Computed values

Crystal  Symmetry  Case  Method  Remark  Bulk resistivity at room temperature [μΩ cm]
tetragonal HfNi2Cu  I4/mmm  -  DFT-r2SCAN  -  11.9
cubic InCu4Sn  F-43m  -  DFT-r2SCAN  -  9.0
tetragonal Y2AgAl7  P-4m2  -  DFT-r2SCAN  -  44.5
SrPt2ZnAl  I-4m2  -  DFT-PBEsol  -  11.1
cubic YAg  Pm-3m  -  DFT-PBEsol  doubtful: two programs disagree under PBEsol  17.4
tetragonal SrPt3P  I4mm  -  DFT-r2SCAN  -  96.9
Zr4V2CN5  P3m1  -  DFT-PBEsol  doubtful  90.9
orthorhombic W2TaSi6  Fmmm  -  DFT-PBEsol  -  16.5
trigonal TiV2RuN4  P-3m1  -  DFT-PBEsol  -  33.8
cubic Ni2Au  Fd-3m  -  DFT-PBEsol  -  8.2
tetragonal PtCoSi  P4/nmm  -  DFT-PBEsol  -  23.6
WTiSiGe3  Cm  -  DFT-r2SCAN  -  14.6
NiRhAl2  P3m1  on the lattice of NiCuAl2  DFT-r2SCAN  -  12.6
Ti2C  P42/mnm  on the lattice of Zr2C  DFT-r2SCAN  -  87.4
Ru2GaAl  Fm-3m  -  DFT-r2SCAN  -  9.1
orthorhombic ZrAuLi2  Pmm2  -  DFT-PBEsol  -  46.7
orthorhombic RuRh  Pmma  -  DFT-r2SCAN  -  10.7
BaSrCuZn  R3m  on the lattice of BaSrPtZn  DFT-r2SCAN  -  37.7
trigonal Zr3Nb2WN6  P3m1  -  DFT-PBEsol  -  73.1
rhombohedral LaAuZn2  R3m  -  DFT-PBEsol  -  68.3
hexagonal YHfPt4Si2  P-6m2  on the lattice of YHfPt4Ga2  DFT-PBEsol  -  13.7
cubic AuNiSb  F-43m  -  DFT-r2SCAN  -  12.0
AlPd2Ga  Cmcm  -  DFT-r2SCAN  -  13.1
tetragonal TiPd3  I4/mmm  -  DFT-PBEsol  -  16.9